First-principles data

crystal  space group  system  method  remark  result
monoclinic HfO2  P21/c  Ca on Hf's site  DFT (r2SCAN)  -  unpaired electrons (charge 0) 0.0; unpaired electrons (charge -1) 1; unpaired electrons (charge -2) 0.0
amorphous oxide with a metal composition of In:Ga:Zn = 3:1:2  -  O atom (bonded to 2 In and 1 Zn; 3.32 Å from the defect) at interstitial H (charge -1; as a hydroxyl; nearest metals Zn at 2.3 Å, Ga at 2.4 Å, Zn at 2.7 Å, In at 2.8 Å and Ga at 2.8 Å)  DFT (r2SCAN)  such values missed their lab check; a learned potential made the glass; it may ionize in a larger cell; metals trap two of the electrons, and in HSE06 such forms are almost never as stable as charge +1; includes a lasting rearrangement of the glass  quadrupole coupling C_Q of ¹⁷O 5.31 MHz; field-gradient asymmetry η 0.51
Si  -  Se at a substitutional site neighboring a H interstitial defect, N↑ − N↓ equivalent to 0 μB at q = +1 and 1 μB at q = 0  DFT (r2SCAN)  depends on the cell's size; such energies were too low in their lab check  vertical emission energy if radiative (hole capture at charge 0) 0.74 eV
gas-phase reaction SiMe3(NMe2) + H2O → SiMe2(NMe2)(OH) + CH4  -  -  ωB97M(2)//PBE0-D3(BJ)  -  reaction enthalpy at 298 K -113.3 kJ/mol
gaseous AlMe(OSiMe3)⁺  -  singlet, rearranged, cation of: methyl(trimethylsiloxo)aluminium  ωB97X-D3(BJ)  -  Hirshfeld charge on the Al atom 0.78 e
amorphous In-Ga-Zn oxide (In:Ga:Zn = 4:1:1)  -  In atom (bonded to 5 O; 3.91 Å from the defect) at an O vacancy holding two H (charge +2; as one H on metal and a hydroxyl; the missing O was bonded to 3 In and 1 Zn; nearest metals Zn at 1.9 Å, In at 2.1 Å, In at 2.2 Å, In at 2.4 Å and In at 3.6 Å)  DFT (r2SCAN)  such values missed their lab check, which had only other elements; a learned potential made the glass  quadrupole coupling C_Q of ¹¹⁵In -151 MHz; field-gradient asymmetry η 0.75
Ge–H bond-breaking reaction between the OH⁻ anion and the Ge model cluster GeH(GeH₃)₂-H with water as solvent  -  2 added explicit waters, c(etchant) = 1 mol/L, direct no-adduct path instead of the lowest path located  PBE0-D3(BJ)/SMD//B3LYP-D4  this method missed its lab check; ωB97M-V's barriers for Ge and SiGe are far above those from measured etch rates  Gibbs energy barrier at 25 °C (largest rise from the reactants or any minimum reached first) 117.8 kJ/mol
Ti(CH₃C(CH₂)CH₃)(CH₃)Cl₂(ad) → Ti(CH₃)Cl₂(ad) + CH₃C(CH₂)CH₃(ad) (γ-TiAl(110) slab, Al termination)  -  -  harmonic transition-state theory on RPBE//rev-vdW-DF2  may include the slab's own magnetism; no saddle, as the path falls straight to the products  log10 of the backward rate constant in s⁻¹ (300 °C, per site at unit coverages) 6.0
decomposition of adsorbed CH₃CO to adsorbed CH₃ and adsorbed CO on the Ru(101̄5) surface  -  -  optB88-vdW//rev-vdW-DF2  not checked against measurements  reaction energy (each species adsorbed separately) -0.63 eV
PH3 adsorbed on amorphous Al2O3 with 7.2 OH per nm²  -  coverage 0.90 per nm², intact  r²SCAN+rVV10  one small patch, and a learned potential made the glass; the surface is metastable, as it has a lower form  shortest bond from adsorbate P to surface Al 2.64 Å; largest change in P-H bond length on adsorption -0.008 Å
amorphous oxide with a metal composition of In:Ga:Zn = 3:1:1  -  O vacancy (charge +1; the missing O was bonded to 4 In; nearest metals In at 2.2 Å, In at 2.2 Å, In at 2.3 Å, In at 2.3 Å and Ga at 3.8 Å)  HSE06 on r²SCAN geometries  not checked against measurements; a learned potential made the glass; it may ionize in a larger cell; this form is never the stable one in HSE06  standard deviation of the whole ESR pattern from In, Ga and H hyperfine splittings 422.4 mT; standard deviation of the whole ESR pattern from In, Ga and H hyperfine splittings (without the nucleus that adds most) 18.8 mT; participation ratio of the spin (as a share of a cell of about 170 atoms) 0.032
V_O–N complex near the a-Al₂O₃/a-InGaZnO₄ interface  -  depth in a-Al₂O₃ = 0.4 Å, relative to interface 2  DFT (r2SCAN)  one site in one model; shallow levels aren't counted; includes a wider rearrangement of the stack  stable charge with the Fermi level at the VBM of amorphous InGaZnO4 4 e; stable charge with the Fermi level at the CBM of amorphous InGaZnO4 -1 e
gaseous Si(iPr)Cl2  -  name: dichloro(isopropyl)silicon  binary-encounter-Bethe (BEB) theory on Hartree-Fock orbitals with an ωB97M-V threshold  not checked against measurements  electron-impact ionization rate coefficient (Maxwellian electrons, kT = 2 eV) 4.3e-16 m³/s; electron-impact ionization rate coefficient (Maxwellian electrons, kT = 3 eV) 3.2e-15 m³/s; electron-impact ionization rate coefficient (Maxwellian electrons, kT = 5 eV) 2.1e-14 m³/s; electron-impact ionization rate coefficient (Maxwellian electrons, kT = 10 eV) 1.1e-13 m³/s
HBr adsorbate on a bare β-Mo₂N(001) slab  -  coverage 0.69 per nm², reacted: split into Br (on Mo) and H (on Mo), 1 Br-H bond opened  r²SCAN+rVV10  this method missed its lab check; the surface is metastable, as it has a lower form; other products may be lower  reactive adsorption energy from the gas (negative if exothermic) -3.00 eV
Si-O hydrolysis step in acidic wet etching of SiO₂ (modeled by the Si(OH)₃-OSiH₃ cluster) with aqueous H₃O⁺  -  plus 3 explicit H2O, etchant conc. 1 M, proceeding associatively  ωB97M-V/SMD//B3LYP-D4  this method missed its lab check; the change with temperature is unreliable; probably too high, as the hydronium must stay beside the bond  Gibbs energy barrier at 80 °C (largest rise from the reactants or any minimum reached first) 97.0 kJ/mol; log10 of the Eyring rate per bond in s⁻¹ (80 °C, 1 mol/L of etchant) -1.5; Gibbs energy barrier at 160 °C (largest rise from the reactants or any minimum reached first) 113.6 kJ/mol; log10 of the Eyring rate per bond in s⁻¹ (160 °C, 1 mol/L of etchant) -0.7
the gas-phase reaction HfCl3I → HfCl2I + Cl  -  -  a collision-limit estimate on r²SCAN-D4//PBE0-D3(BJ)  not checked against measurements  log10 of an upper bound on the high-pressure rate constant in s⁻¹ (200 °C) -38.5; log10 of an upper bound on the high-pressure rate constant in s⁻¹ (300 °C) -28.8; log10 of an upper bound on the high-pressure rate constant in s⁻¹ (400 °C) -21.9
V_O–N complex near the a-Al₂O₃/a-InGa₃Zn₂O₈ interface  -  depth in a-InGa₃Zn₂O₈ = 1.1 Å, relative to interface 1  HISS  one site in one model; shallow levels aren't counted; includes a wider rearrangement of the stack; its depth differs with its charge  stable charge with the Fermi level at the VBM of amorphous InGa3Zn2O8 4 e; stable charge with the Fermi level at the CBM of amorphous InGa3Zn2O8 -1 e
gas-phase TS for WF₆ + Si(OH)(NH₂)₃ → W(OSi(NH₂)₃)F₅ + HF  -  singlet path; second reactant: a molecular model of a silanol on nitride; surface modeled: silicon nitride  ωB97X-D3(BJ)  -  magnitude of the imaginary frequency 391 cm-1; total Hirshfeld charge on the first reactant's atoms -0.11 e
am-InGaZnO₄  -  O atom (bonded to 1 In, 2 Ga and 2 Zn; 3.66 Å from the defect) at interstitial H (charge -1; as H on metal; nearest metals Zn at 1.7 Å, In at 1.8 Å, Ga at 2.9 Å, Zn at 3.0 Å and In at 3.2 Å)  LAK on r²SCAN geometries  such values missed their lab check; a learned potential made the glass; usually not the lowest form at this charge; includes a lasting rearrangement of the glass  quadrupole coupling C_Q of ¹⁷O 1.93 MHz
clean strained Si(001)-(2×1), ε_∥ = −3.0%  -  neutral Sn atom on Si's site, 2.22 nm² surface cell  r²SCAN+rVV10  -  mean length of the Sn atom's bonds to the host (in the top atomic layer) 2.66 Å; mean length of the Sn atom's bonds to the host (in the second atomic layer) 2.58 Å; mean length of the Sn atom's bonds to the host (in the third atomic layer (between the dimer rows)) 2.54 Å; mean length of the Sn atom's bonds to the host (in the third atomic layer (under a dimer row)) 2.72 Å; mean length of the Sn atom's bonds to the host (in the fourth atomic layer (between the dimer rows)) 2.53 Å; mean length of the Sn atom's bonds to the host (in the fourth atomic layer (under a dimer row)) 2.51 Å
hexagonal La2O3  P-3m1  Se on O's site, on the 1a site with 6 La + 6 O neighbours at a mean 2.94 Å  DD-RSH-CAM  not converged with the cell's size  zero phonon line (hole capture at charge -1) 5.63 eV; relaxation energy (hole capture at charge -1) 0.99 eV; mean phonon energy (hole capture at charge -1) 53 meV; lower bound on the Huang Rhys factor (hole capture at charge -1) 18.6; classical barrier to nonradiative capture (hole capture at charge -1) 5.41 eV; emission peak if radiative (hole capture at charge -1) 4.64 eV
gas-phase reaction Ir(acac)(cod) → Ir(CH3)(cod) + CH3C(O)CHCO  -  acac: acetylacetonate, cod: 1,5-cyclooctadiene  CCSD(T)//PBE0-D3(BJ)  the same calculation in ωB97M-V missed its lab check on main-group barriers; the saddle lies below the separated products; a bond opens before this saddle, over an unknown barrier  activation enthalpy at 298 K (one step) 171.8 kJ/mol
beta-Si₃N₄  -  Sb substitutional on Si, charge 0, spin 1/2, about Cs symmetry, nucleus: N with 2 Si at 1.67 to 1.70 Å and 1 Sb at 2.03 Å, 2.03 Å from the atom with the most spin, mean of 2 alike  hybrid DFT (HSE06)  this charge is never the stable one  principal ¹⁴N hyperfine value (smallest in size) 63.0 MHz; principal ¹⁴N hyperfine value (middle in size) 63.1 MHz; principal ¹⁴N hyperfine value (largest in size) 96.7 MHz; core-polarization part of the isotropic ¹⁴N hyperfine coupling -10.2 MHz
ZnO in the flat-layer P6_3/mmc-type hexagonal structure (planarity imposed), 50% of cation sites occupied by Mg  -  on a wurtzite-phase (0001) template at -3% epitaxial strain, single quasirandom Zn₂₄Mg₂₄O₄₈ supercell  DFT (PBEsol)  not checked against measurements  lattice constant a 3.157 Å; lattice constant c 5.378 Å
ZrO₂ in non-crystalline form  -  reaction Zr-O + H2 → Zr-H + H-O of one molecule with one Zr-O bond, breaking one 2.07 Å bond, chosen for its low saddle-point energy, between an attacked Zr with 6 O ligands and a leaving O linking 3 Zr at 126° and 129° to the bond  PBE0-D3(BJ) on r²SCAN+rVV10 geometries  the same calculation in r2SCAN+rVV10 missed its lab check on reaction energies; a learned potential made the glass; other bonds change too; the search is unsure in glasses with a metal; the attacked bond doesn't fully break  reaction energy (from the free gas and the empty glass, negative if favourable) 0.56 eV
amorphous oxide with a metal composition of In:Ga:Zn = 2:1:1  -  O atom (bonded to 2 In and 1 Ga; 2.52 Å from the defect) at an O vacancy holding one H (charge +1; as H on metal; the missing O was bonded to 1 In, 1 Ga and 2 Zn; nearest metals In at 1.9 Å, Zn at 2.0 Å, Zn at 2.1 Å, Ga at 2.2 Å and Ga at 3.6 Å)  LAK on r²SCAN geometries  such values missed their lab check; a learned potential made the glass  quadrupole coupling C_Q of ¹⁷O -3.83 MHz
conversion of the ring species cyclo[C(CH₂CH₃)(SiH₃)CHCHCHCH]* to cyclo[C(CH₂CH₃)(SiH₂)CHCHCHCH]* with release of H* onto Ni/Si-terminated NiSi(111)  -  -  r²SCAN+rVV10//rev-vdW-DF2  not checked against measurements  reaction energy (each species adsorbed separately) -0.97 eV
substitutional Ge_(1−x)In_x (Fd-3m, x = 3.12%, [In] = 1.4×10²¹ cm⁻³)  -  periodic arrangement of neutral dopant atoms, undoped bulk r2SCAN cell dimensions, without spin-orbit coupling, E_CBM evaluated at L  TASK on r²SCAN geometries  the same calculation in HSE06 missed its lab check  rise of the absorption edge (undoped host with as many holes in jellium) 0.988 eV; optical effective mass (undoped host with as many holes in jellium) 0.299 m_e; unscreened plasma energy (undoped host with as many holes in jellium) 2.51 eV
amorphous SiO₂ film surface with an areal OH density of 4.1/nm²  -  reaction [CHO2]* + HfCl4 → Cl* + [CHO2]HfCl3 at a full inhibitor layer of HCOOH (bound by HCOOH + OH* → CHO2* + H2O; 4.1 per nm²), less one molecule per cell,, 1.45 nm² supercell  optB88-vdW//r²SCAN+rVV10  not checked against measurements; one patch of a glass that a learned potential made; the slab has a lower form  reaction energy (from the separated reactants to the adsorbed products) -0.96 eV; reaction energy (from the separated reactants to the separated products) 0.23 eV
indium zinc oxide (amorphous, 1 In per 1 Zn)  -  Zn atom (bonded to 4 O; 2.36 Å from the defect) at interstitial H (charge -1; as a hydroxyl; nearest metals Zn at 2.4 Å, Zn at 2.4 Å, Zn at 2.5 Å, In at 2.7 Å and In at 3.0 Å)  DFT (r2SCAN)  such values missed their lab check; a learned potential made the glass; it may ionize in a larger cell; metals trap two of the electrons, and in HSE06 such forms are almost never as stable as charge +1  quadrupole coupling C_Q of ⁶⁷Zn 40.6 MHz; field-gradient asymmetry η 0.14
the reaction Si2Cl6* → SiCl2SiCl3* + Cl* on Si-terminated hexagonal MoSi2(10-11)  -  -  harmonic transition-state theory on rev-vdW-DF2  this method missed its lab check on barriers  log10 of the forward rate constant in s⁻¹ (200 °C) 5.4; log10 of the forward rate constant in s⁻¹ (300 °C) 6.6; log10 of the forward rate constant in s⁻¹ (400 °C) 7.4; log10 of the backward rate constant in s⁻¹ (300 °C, per site at unit coverages) -1.2; log10 of the reaction probability per collision from the gas (300 °C) -5.9
cubic diamond (C)  -  Ca at a substitutional site  hybrid DFT (HSE06)  the host's gap may be too narrow  transition level above valence band (+2/+1) 0.85 eV; transition level below conduction band (+2/+1) 4.45 eV; transition level above valence band (+1/0) 1.60 eV; transition level below conduction band (+1/0) 3.70 eV; transition level above valence band (0/-1) 2.38 eV; transition level below conduction band (0/-1) 2.92 eV